Simulation summary

Within DFT-LDA, zinc-blende ZnS in F-43m is found to have a calculated band gap of 2.15 eV. In the lab, it shows a band gap of 3.54 eV (zincblende, 300 K, direct).

Within DFT-LDA, C₉H₅N in P-1 (-1.5% (001) biaxial strain) is found to have a calculated band gap of 2.73 eV.

NaInO₂ in R-3m was studied in HSE, where its calculated band gap equals 3.58 eV. Experimentally, it has a band gap of 3.9 eV (powder).

TaS in P6₃/mmc was studied in HSE, where its calculated band gap equals 0.00 eV.

SnSi8C in R3m (-2.4% uniaxial strain along [11-20]) was studied in HSEsol, where its calculated band gap equals 0.00 eV.

Fe5Al6 in Immm (+0.5% biaxial strain in the (010) plane) was studied in PBEsol+DMFT, where its calculated band gap equals 0.00 eV.

C₁₇H₁₅NO₄ in P1 (+2% (001) biaxial strain) was studied in DFT-LDA, where its calculated band gap equals 2.15 eV.

S in C222₁ was studied in HSE06+D3(BJ), where its calculated band gap equals 2.86 eV. Experiment gives S (Fddd) a band gap of 2.6 eV (300 K).

Ca₂RuAg₃O₆ in C2/m was studied in GGA-PBEsol, where its calculated band gap equals 0.00 eV.

Within HSE, Ag7Cu in C2/m is found to have a calculated band gap of 0.00 eV.

Pd₂AgS₄ in P2/m was studied in r²SCAN (remark: doubtful: the gap is so narrow that the bands may be crossed or inverted), where its calculated band gap equals 0.09 eV.

C₇H₅Br₂NO₂ in P-1 (pressurized to 3 GPa) was studied in r²SCAN+D3(BJ)-ATM, where its calculated band gap equals 2.71 eV.

Within vdW-DF-C09, LaIrGa₂ in Cmcm is found to have a calculated band gap of 0.00 eV.

Within M06-SX, SnSiGe₂ in Amm2 is found to have a calculated band gap of 0.52 eV.

Within vdW-DF-C09, Sr₂LaTaO₆ in R-3 (cell parameters taken from Ba₂LaTaO₆) is found to have a calculated band gap of 3.53 eV.

NaCuIn₂Se₄ in I-42m was studied in HSE, where its calculated band gap equals 1.08 eV.

Within GGA-PBEsol, In₂Al₅P₅Sb₂ in R3m (cell parameters taken from In₂Al₅P₅As₂) is found to have a calculated band gap of 0.00 eV.

TaRhGa in Pnma was studied in HSE, where its calculated band gap equals 0.00 eV.

Within B3LYP, C₂H₇N₃O₂ in P-1 (-2.4% (010) biaxial strain) is found to have a calculated band gap of 5.39 eV.

Within r²SCANh, MgAl₂GeO₆ in P-3m1 (-1.6% (0001) biaxial strain) is found to have a calculated band gap of 1.92 eV.

Rh₄Sb₄SeS₃ in R3 was studied in HSE03, where its calculated band gap equals 1.28 eV.

Ba₃Mg₂Cu₂Bi₄ in P-3m1 was studied in B1WC, where its calculated band gap equals 0.63 eV.

HfGa₁₂ in Fm-3m was studied in GGA-PBEsol, where its calculated band gap equals 0.00 eV.

Within rev-vdW-DF2, HgCN₂ in P2₁/c (pressurized to 4 GPa) is found to have a calculated band gap of 1.70 eV.

CsK₂Cl₃ in P-3m1 was studied in HSE, where its calculated band gap equals 6.23 eV.

Within HISS, BiPbF7 in P-1 is found to have a calculated band gap of 3.15 eV.

Within HSE06+D3(BJ), TiPtO₄ in C2/m is found to have a calculated band gap of 2.82 eV.

C₁₄H₄S₁₂ in P-1 (-3% (001) biaxial strain) was studied in DD-r²SCANH, where its calculated band gap equals 2.52 eV.

Rh₂Cu₇ in Fmmm was studied in HSE, where its calculated band gap equals 0.00 eV.

HfTa₄C₃N in Cm was studied in TPSS, where its calculated band gap equals 0.00 eV.

TaCdI4 in C2/m was studied in rev-vdW-DF2 (remark: doubtful: a missing or small moment may come from starting with too little spin, or none), where its calculated band gap equals 0.00 eV.

Within HLE16, HgMn₂Zn₂STe₄ in P1 is found to have a calculated band gap of 1.46 eV.